## Fr2 O4 Pu1 (space group I4/mmm)
hybrid DFT (HSE06) results
theoretical smallest valence-to-conduction band separation at the same k-point: 2.49 eV

## Al1 Ni2 Sb1 Ti2 (space group I$\bar{4}$2d)
hybrid DFT (HSE06) results
theoretical smallest valence-to-conduction band separation at the same k-point: 0.79 eV
theoretical energy gap including spin-orbit interaction: 0.79 eV
theoretical lowest direct energy gap with spin–orbit effects: 0.79 eV

## Ag1 Cl5 Cs1 Y1 (space group C2/c)
hybrid DFT (HSE06) results
theoretical smallest valence-to-conduction band separation at the same k-point: 4.80 eV
theoretical energy gap including spin-orbit interaction: 4.77 eV

## V7S8 (space group C2)
hybrid DFT (HSE06) results
theoretical smallest valence-to-conduction band separation at the same k-point: 1.07 eV

## Br1 Cl2 La1 (space group P2$_1$/m)
hybrid DFT (HSE06) results
theoretical smallest valence-to-conduction band separation at the same k-point: 5.15 eV
theoretical energy gap including spin-orbit interaction: 5.04 eV
theoretical lowest direct energy gap with spin–orbit effects: 5.04 eV

## ordered Sr$_{0.8}$Ca$_{0.2}$S (space group I4/mmm)
hybrid DFT (HSE06) results
theoretical smallest valence-to-conduction band separation at the same k-point: 3.47 eV
theoretical energy gap including spin-orbit interaction: 3.38 eV

## Cu2 I4 Rb1 Tl1 (space group I222)
hybrid DFT (HSE06) results
theoretical smallest valence-to-conduction band separation at the same k-point: 3.75 eV
theoretical energy gap including spin-orbit interaction: 2.92 eV
theoretical lowest direct energy gap with spin–orbit effects: 3.01 eV

## C$_8$H$_{10}$BrNO (space group P$\bar{1}$)
hybrid DFT (HSE06) results
theoretical smallest valence-to-conduction band separation at the same k-point: 3.71 eV
theoretical energy gap including spin-orbit interaction: 3.60 eV

## Tl3RuO7 (space group Pbam)
hybrid DFT (HSE06) results
theoretical smallest valence-to-conduction band separation at the same k-point: 0.21 eV

## SrYAgCl6 (space group P-31c)
hybrid DFT (HSE06) results
theoretical smallest valence-to-conduction band separation at the same k-point: 5.37 eV
theoretical energy gap including spin-orbit interaction: 5.29 eV

## Ag2 Cs1 F7 Hg2 (space group I4/mmm)
hybrid DFT (HSE06) results
theoretical smallest valence-to-conduction band separation at the same k-point: 2.38 eV
theoretical energy gap including spin-orbit interaction: 1.35 eV
theoretical lowest direct energy gap with spin–orbit effects: 2.30 eV

## C$_8$H$_{18}$Si$_2$ (space group P2$_1$/c)
r2SCAN+rVV10 results
theoretical smallest valence-to-conduction band separation at the same k-point: 5.35 eV